Computed values

According to r²SCAN, the (101) face of tetragonal La₂Co₂O₃S₂ (space group I4/mmm, No. 139) has a specific surface energy of 0.86 J m-2.
According to r²SCAN, the (001) face of orthorhombic BaAl₄S₇ (space group Pmn2₁, No. 31) has a specific surface energy of 0.51 J m-2.
At the r²SCAN level, the (110) face of cubic distrontium silicide (space group Fm3̄m, No. 225) shows a specific surface energy of 0.59 J m-2.
At the r²SCAN+rVV10 level, the (001) surface of chalcopyrite CdSnAs2 (space group I-42d) shows a specific surface energy of 0.75 J m-2.
At the r²SCAN level, the (101̄0) face of NiAs-type platinum monobismuthide shows a specific surface energy of 0.64 J m-2.
At the r²SCAN level, the (001) face of tetragonal CsRu₂As₂ (space group I4/mmm, No. 139) shows a specific surface energy of 0.34 J m-2.
At the r²SCAN+rVV10 level, the (100) face of monoclinic WTeSe (space group C2/m, No. 12) shows a specific surface energy of 0.17 J m-2.
According to r²SCAN, the (111) surface of MgCu2-type SrAl2 (space group Fd-3m) has a specific surface energy of 0.79 J m-2.